Simulation summary

crystal  symmetry  method  plasma frequency [eV]  rms Fermi velocity [×10⁵ m/s]  resistivity times mean free path [×10⁻¹⁶ Ω m²]  lowest plasma frequency [eV]  highest plasma frequency [eV]  resistivity times mean free path along best axis [×10⁻¹⁶ Ω m²]
Zn₂Pd₂MgSr  P-3m1  r2SCAN  5.64  7.93  13.0  4.05  6.28  10.8
IrCeGe  Pnma  r2SCAN  2.42  1.89  20.9  2.20  2.58  19.1
ZnCu₂Pd  P4/mmm  r2SCAN  6.44  10.1  12.6  4.97  7.06  10.8
Cu4AuGa  Pmmn  r2SCAN  7.46  9.54  8.93  7.28  7.70  8.63
ZnBaP₂  I4/mmm  r2SCAN  3.59  9.21  45.0  0.20  4.40  30.3
GaPdRh₂Sc₄  R-3m  r2SCAN  4.82  5.66  12.6  4.60  4.93  12.1
LaPtIn3  I4mm  r2SCAN  4.76  6.88  15.4  4.30  4.97  14.2
La2PtZn7  P-4m2  r2SCAN  4.18  4.67  14.0  3.05  4.64  11.4